DFT results

methyl-functionalized amorphous SiO₂ representing SiOCH (Si-CH₃ density 2.8 nm⁻², OH density 1.4 nm⁻²) after the surface reaction O-H* + MoOCl₄ → O-MoOCl₃* + HCl, H2 adsorbed, 10 Pa gas pressure, 1.45 nm² cell | transition-state theory on optB88-vdW//r2SCAN+rVV10 (remark: not checked against measurements; one patch of a glass that a learned potential made; the reference surface relaxed to a lower form; the slab may have a lower form) | log10 of the fractional coverage of physisorbed or chemisorbed intact molecules in equilibrium with the gas at 250 °C, not counting reactions: -7.0